gas-phase negative ion formation via e⁻ + WOI → WO⁻ + I was studied in CCSD(T)//ωB97X-D3(BJ) (remark: not checked against measurements; some of this molecule's thresholds have a large triples correction; includes a large, rough spin-orbit shift), where its Eth (thermochemical, 0 K) equals 2.02 eV.
Within r2SCAN+rVV10, SiH₃ on θ = 0.25 ML O (hcp hollows, 2×2) on Ru(0001) (coverage 0.99 per nm², reacted: split into SiH2 (on O and Ru) and H (on Ru), 1 Si-H bond opened) (remark: not checked against measurements; other products may be lower) is found to have a reactive chemisorption energy, gas-phase reference (negative = exothermic) of -4.13 eV.
Within rev-vdW-DF2, EtCpH adsorbed on Rh(211) (EtCpH: 1-ethylcyclopentadiene) (remark: this method missed its lab check) is found to have a surface binding energy of the adsorbate, Eb (negative if bound) of -2.96 eV and an E_form using CH₄ gas and H₂ gas as references of 4.15 eV.
Within transition-state theory on optB88-vdW//r2SCAN+rVV10, the reaction Ru(tmm)(CO)3 → Ru(tmm)(CO)2* + CO (Ru(tmm)(CO)3 = tricarbonyl(trimethylenemethane)ruthenium) at a full inhibitor layer of (3-aminopropyl)triethoxysilane (bound by APTES + H* → SiC7H18NO2* + C2H6O; 1.4 per nm²), less one molecule per cell, on amorphous SiO2 with 4.1 OH per nm² (1.45 nm² cell, gas at 10 Pa) (remark: not checked against measurements; one patch of a glass that a learned potential made; the slab has a lower form; with estimated vibrations) is found to have a log10 of the net rate per site in s⁻¹ at 150 °C, ignoring competing reactions of -11.0, a log10 of the net rate per site in s⁻¹ at 250 °C, ignoring competing reactions of -9.2 and a log10 of the net rate per site in s⁻¹ at 350 °C, ignoring competing reactions of -8.0.
Within ωB97M-V//ωB97X-D3(BJ), the gas-phase dissociative ionization e⁻ + BH2(OSiMe3) → BH2 + OSiMe3⁺ (rearranged) + 2 e⁻ (remark: not checked against measurements) is found to have an Eth (thermochemical, 0 K) of 12.53 eV.
Within r2SCAN+rVV10, tetrakis(dimethylamido)molybdenum adsorbed on a full inhibitor layer of aniline (bound by aniline + OH* → C6H6N* + H2O; 4.5 per nm²) on amorphous Al2O3 with 7.2 OH per nm² (1.11 nm² cell) (remark: one patch of a glass that a learned potential made; the slab has a lower form) is found to have a nearest molecule-to-inhibitor H-H distance of 2.19 angstrom, a Δz of the precursor's Mo from the undisturbed layer's top heavy atom, positive above it of 3.4 angstrom and a q_Bader of the adsorbed molecule of 0.01 e.
Within r2SCAN+rVV10, an unsupported 2-cation-layer Hf₀.₅Zr₀.₅O₂ (110) slab cleaved from the centrosymmetric orthorhombic Pbcn phase (indices defined for lattice constants 5.0, 5.7, 5.2 Å, hafnium and zirconium occupying alternate planes, nothing adsorbed) (remark: not checked against measurements; the film left that phase as it relaxed, and what it became depends on the search) is found to have an excess stress per surface in the direction of the 5.21 Å cell edge (positive values tensile) of -1.06 N/m, an excess stress per surface transverse to the 5.21 Å cell edge (positive values tensile) of 1.64 N/m and an abs. excess shear stress (per face, along the 5.21 Å cell axis) of 2.69 N/m.
Within dielectric-dependent range-separated hybrid r2SCAN, Bi on B's site in free-standing monolayer h-BN is found to have a favored charge state with the Fermi energy at the gap centre of 0.00 e, a maximum stable defect charge q_max of 0.00 e and a minimum stable charge state of -1 e.
Within transition-state theory with Eckart tunneling on r2SCAN-D4//ωB97X-D3(BJ), the silyl-transfer reaction TiF₄ + Si₂H₆ → Ti(SiH₃)F₃ + SiH₃F in the gas phase (remark: not checked against measurements) is found to have a log10 k at 100 °C (high-pressure limit, k in cm³ molecule⁻¹ s⁻¹) of -34.5, a log10 k at 200 °C (high-pressure limit, k in cm³ molecule⁻¹ s⁻¹) of -30.1, a log10 k at 300 °C (high-pressure limit, k in cm³ molecule⁻¹ s⁻¹) of -27.2 and a log10 k at 400 °C (high-pressure limit, k in cm³ molecule⁻¹ s⁻¹) of -25.2.
Within r2SCAN+rVV10, an isolated slab of 2 cation layers cut parallel to the (001) plane of β-Ga₂O₃ (space group C2/m) (bare slab, Miller indices for a 12.2 × 3.0 × 5.8 Å cell) (remark: not checked against measurements; the film left that phase as it relaxed, and what it became depends on the search) is found to have a surface excess energy per unit area relative to the parent crystal, averaged over both sides of 1.170 J m-2, an energy relative to the bulk β (C2/m) phase of 680.1 meV per cation and an abs(E_vac(top face) − E_vac(bottom face)) of 0.00 eV.
gaseous NbF5(C2H4)⁻ (doublet, anion of: (ethylene)pentafluoroniobium) was studied in ωB97X-D3(BJ), where its net Hirshfeld charge on the Nb atom equals 0.79 e, its lowest F Hirshfeld atomic charge equals -0.37 e, its highest Hirshfeld charge on any F atom equals -0.31 e, its Hirshfeld fragment charge q(C2H4) equals -0.10 e, its Hirshfeld spin density on Nb equals 0.58 and its minimum Hirshfeld spin population on any F atom equals 0.00.
Within r2SCAN+rVV10//rev-vdW-DF2, AlH₃(N(CH₃)₃)* → AlH₃* + N(CH₃)₃* on Al/Sc-terminated Al₃Sc(111) (remark: this method puts whole depositions too far uphill) is found to have a ΔEr (each adsorbed species calculated separately) of -0.02 eV.
Within r2SCAN (VASP), La on Ag's site at the intrinsic stacking fault on (111) in Ag (Fm3̄m) is found to have a defect relaxation volume away from the fault, in the bulk-like region of 19.4 Å^3.
A Ga atom (bonded to 4 O; 2.71 Å from the defect) at an O vacancy (charge +2; the missing O was bonded to 1 In and 2 Zn; nearest metals In at 2.2 Å, Zn at 2.4 Å, Zn at 2.5 Å, Ga at 2.7 Å and Ga at 2.8 Å) in amorphous InGaZnO₄ (a-InGaZnO₄) was studied in DFT (r2SCAN) (remark: not checked against measurements; a learned potential made the glass; without the cell's charged background, about 0.2 eV higher per unit of positive charge; with the core hole its sign may differ), where its initial-state Ga 1s core-level shift (CLS) from the mean Ga binding energy in the defect-free film equals 0.48 eV and its Ga 1s binding energy shift in the initial-state approximation, relative to the same atom without the defect equals 0.35 eV.
the Cl-transfer step from adsorbed BH₂Cl to the Ni(111) surface, BH₂Cl* → BH₂* + Cl* was studied in RPBE//rev-vdW-DF2 (remark: not checked against measurements), where its ΔEr (each adsorbed species calculated separately) equals -0.26 eV.
Within transition-state theory on rev-vdW-DF2//r2SCAN+rVV10 (no better than guessing on published processes), the initial uptake of tetrakis(dimethylamido)zirconium after the inhibitor acetylacetone (enol) (100 Pa; a full layer wherever it stays) on bare W(110) vs. a-SiO₂ (4.1 OH/nm²) (at 10 Pa precursor) (remark: this method missed its lab check on sticking probabilities; first steps on ideal surfaces, not a film's selectivity; one patch of a glass that a learned potential made; the slab has a lower form; this approach missed its lab check on selectivity; uptake on SiO2 may be too high; uptake on W(110) may be too high) is found to have a log10 of the uptake rate ratio of W(110) to SiO₂ at 150 °C of -26.1, a log10 of the uptake rate ratio of W(110) to SiO₂ at 250 °C of -23.2 and a log10 of the uptake rate ratio of W(110) to SiO₂ at 350 °C of -21.2.